Within r2SCAN+rVV10, CsHgTe [Immm] is found to have an effective mass of electrons of 0.27 m_0. Within r2SCAN+U, BaMnF4 [Cmc21] is found to have an effective mass of electrons of 0.57 m_0.